DFT results

The point defect In_{Mg} in SnPdMgLi [F-43m] (12.5% In) was studied in WC, where its D(E) averaged from about 0.4 eV below to about 0.4 eV above EF equals 0.251 states/eV per atom.
The (1 0 0) face of LuSeO3F [P2_1/m] (8.5 Å film) was studied in HSE06, where its surface energy per unit area equals 0.47 J m-2.
Ni5Pt6Co [Cmmm] was studied in r²SCAN, where its E_f equals -0.14 eV per atom.
Within HSE06, As substituting for Si (site 4 of 11) in Si11C [P3m1] (2.27% As) is found to have a D(E) averaged from about 0.4 eV below to about 0.4 eV above EF of 0.091 states/eV per atom.